With DFT-r2SCAN, we obtain for Ni8PdAuSn2 [P-1] (at 2.5 GPa) a maximum first-shell Au–neighbour separation r_max of 2.734 Å and a volume change of -1.292 %.
With SevenNet-l3i5 (machine-learned potential), we obtain for ScInPbI₆ [P312, No. 149] an average volume per atom of 47.1 Å3/atom.
Calculations on MgIr₂Al₂ [Pmmn, No. 59] with DFT-HSE06 (remark: doubtful: it includes the strain energy of another functional's geometry) yield an E_f of -0.73 eV per atom.
Calculations on SrO [P6₃/mmc, No. 194] (+2% biaxial strain in the (11-20) plane) with DFT-r2SCAN yield a hole effective mass (harmonic mean over directions) of 0.852 mₑ, a median ħω of optical transitions of 8.775 eV, a strain-induced change in total energy of 7.779 meV/atom and a ⟨σ∥⟩ (tension positive) of 3.777 GPa.
Calculations on SiSe [P6₃mc, No. 186] with DFT-HSE06 yield a calculated bandgap energy of 0.45 eV.
Calculations on TaRu [P4/mmm, No. 123] (+1.5% uniaxial strain along [001]) with DFT-HSE06 yield a N(E) within ~0.2 eV of EF of 0.625 states/eV per atom and an average Fermi velocity of 7.469 10⁵ m/s.
Calculations on NbO [P4/nmm, No. 129] with DFT-HSE06 (remark: doubtful: it includes the strain energy of another functional's geometry) yield an E_f of -1.80 eV per atom. When NbO (Pm-3m) is measured, the formation enthalpy is -405.8 kJ/mol (298 K).
With DFT-r2SCAN, we obtain for Cu₃Cd₂AsO₆ [C2/m, No. 12] a mass density of 6.243 g/cm3, an avg. NN distance rNN of 1.911 Å, a lattice constant a of 5.595 Å, a b lattice parameter of 9.837 Å, a cell length c of 6.034 Å and a β (conventional cell) of 110.1 °.
With DFT-HSE06, we obtain for MnFe5Ga4 [P4/mmm] a N(E) within ~0.2 eV of EF of 0.328 states/eV per atom, a degree of spin polarisation around EF of -30.28 % and a maximum local spin moment of 3.354 μ_B.
With rev-vdW-DF2, we obtain for L10 AuCu a N(E) within ~0.2 eV of EF of 0.303 states/eV per atom and an average Fermi velocity of 11.18 10⁵ m/s.
Calculations on Ca₄Au₄AlCd [Pmmm, No. 47] with PET-OMat-S (machine-learned potential) (remark: without LO-TO splitting) yield a highest phonon wavenumber at q = 0 (without LO–TO splitting) of 217 cm-1.
With DFT-HSE06, we obtain for murdochite-type Mg₆MnO₈ (+1% uniaxial strain along [001]) a maximum local spin moment of 2.981 μ_B.